First-principles data

Crystal & Symmetry & Case & Functional & Defect formation energy at mid-gap under the most favorable growth conditions [eV] \\
\hline
mercury cadmium oxide HgCd$_2$O$_3$ & R$\bar{3}$m & substitutional Na on the Cd site ($\mathrm{Na_{Cd}}$) & the study of a defect (r²SCAN, against HSE06's band edges) & 1.07 \\
ilmenite magnesium metastannate & - & substitutional Sc on the Sn site ($\mathrm{Sc_{Sn}}$) & the study of a defect (r²SCAN, against HSE06's band edges, with one trapped carrier's self-interaction removed) & 1.15 \\